## Gd2Zn2In (space group P4/mbm)
r2SCAN results
density of states within about 0.2 eV of the Fermi level: 0.517 states/eV per atom
spin polarisation near the Fermi level: -31.55 %
shear modulus (Hill average): 37.37 GPa
Young's modulus (Hill average): 94.30 GPa
elastic constant C11: 119.4 GPa
elastic constant C12: 25.43 GPa

## UNI (space group P4/nmm)
r2SCAN+D3(BJ) results
remark: doubtful
density of states within about 0.2 eV of the Fermi level: 0.559 states/eV per atom
spin polarisation near the Fermi level: 100 %

## V5MoSi2 (space group P-4m2)
LDA results
density of states within about 0.2 eV of the Fermi level: 1.256 states/eV per atom

## Au3Ba6Sb2As (space group C2/m), chemically ordered, C2/m
PBEsol results
bulk modulus: 38 GPa

## TiIrCoCu (space group F-43m), on the lattice of TiIrCoAl
r2SCAN results
elastic constant C12: 167.6 GPa
elastic constant C44: 98.76 GPa
largest spin moment on one atom: 1.500 μB
Poisson's ratio (Hill average): 0.381

## Sc2Si4O11 (space group P-1), +0.8% uniaxial strain along [100]
GW (G₀W₀@HSE06) results
computed smallest direct gap: 7.717 eV

## FeCoPd4Ni10 (space group C2/m), -0.5% uniaxial strain along [010]
PBEsol results
lattice constant a: 5.538 Å
lattice constant b: 14.92 Å
lattice constant c: 5.110 Å
density: 9.982 g/cm³
mean distance to the nearest neighbour: 2.450 Å
shortest distance from Ni to its first shell of neighbours: 2.419 Å

## VSc2AsO8 (space group I-4), +1% strain applied along the [001] axis
PBEsol results
volume: 10.4 Å³ per atom

## Ni6N (space group P-31m)
RPA@PBEsol results
remark: doubtful: it includes the strain energy of another functional's geometry
energy of formation: 0.08 eV per atom

## Co6BGa2 (space group P-62m), opposite spins on successive (0001) layers
LDA results
remark: doubtful: it includes the strain energy of another functional's geometry
energy relative to the ferromagnetic start: 27.29 meV per Co atom

## BiCaF6 (space group R-3)
WC results
remark: doubtful: the average over energy may be far from the value at the Fermi level itself, and can even change the other way
density of states within about 0.4 eV of the Fermi level: 0.341 states/eV per atom

## ReCrV8 (space group C2/m)
HSE06 results
remark: doubtful: it relaxed to a cell whose proportions differ from the given one's by over 8%
volume: 13.0 Å³ per atom

## TaMoTiC3 (space group P3m1), at a pressure of 16 GPa
r2SCAN results
volume: 10.1 Å³ per atom

## CoPtPd2Si4 (space group Pm)
r2SCAN results
density of states within about 0.2 eV of the Fermi level: 0.265 states/eV per atom

## C6H22Br4N2Sn (space group P-1), at 1 GPa
rVV10 results
mean electron mass: 1.01 electron masses

## Hg2Pb2SSe3 (space group Cm)
B3PW91 results
computed smallest direct gap: 1.645 eV

## Zn2SnAs3 (space group Cm), Cm order
MACE-MPA-0 (machine-learned potential) results
volume: 25.5 Å³ per atom

## SrLa2SnO6 (space group R-3)
PBEsol+D3 results
hole mass (harmonic mean over directions): 1.203 m_e

## AlV3 (space group P4/mmm)
r2SCAN results
elastic constant C13: 118.3 GPa
elastic constant C33: 251.7 GPa
elastic constant C44: 71.61 GPa
Poisson's ratio (Hill average): 0.300
longitudinal speed of sound in a polycrystal: 7.092 km/s
transverse speed of sound in a polycrystal: 3.792 km/s

## Mg2PbZn2Te5 (space group I-4m2)
r2SCAN results
computed smallest direct gap: 1.833 eV

## Be2Hg3S5 (space group R3m), -2% strain applied along the [0001] axis
r2SCAN results
lattice constant a: 3.867 Å
lattice constant c: 48.54 Å
density: 6.183 g/cm³
mean distance to the nearest neighbour: 2.271 Å
shortest distance from Be to its first shell of neighbours: 2.023 Å
longest distance from Be to its first shell of neighbours: 2.313 Å

## H4MnAs3NS6 (space group R3), +1.5% (0001) biaxial strain
r2SCAN+rVV10 results
hole mass (harmonic mean over directions): 1.958 m_e
largest spin moment on one atom: 4.434 μB
energy relative to the unstrained cell: 1.884 meV/atom
mean in-plane stress, positive in tension: 1.101 GPa

## NbTiN (space group P4/nmm)
PET-OMat-S (machine-learned potential) results
bulk modulus: 214 GPa

## Hf6CSb (space group R-3)
HISS results
computed band gap: 0.00 eV